DFT results

Compound & System & Theory & Remark & Isotropic aggregate bulk modulus, (K$_{V}$ + K$_{R}$)/2 [GPa] & G$_{VRH}$ [GPa] \\
\hline
Al- and Nb-codoped o-HfO$_{2}$ (Pca2₁), Al at 6.25% and Nb at 6.25% of the cation sublattice & fully relaxed Hf$_{28}$Al$_{2}$Nb$_{2}$O$_{64}$ supercell, one special quasi-random structure & DFT-PBEsol & not checked against measurements & 200 & 104 \\
Si-doped monoclinic (P21/c) ZrO$_{2}$ with 6.25% of the cation sites substituted, the dopants filling adjacent cation planes in turn, normal to the polar phase's c axis & no external stress, supercell composition Zr$_{30}$Si$_{2}$O$_{64}$ & r2SCAN+rVV10 & not checked against measurements; the monoclinic phase is strongly distorted & 183 & 82 \\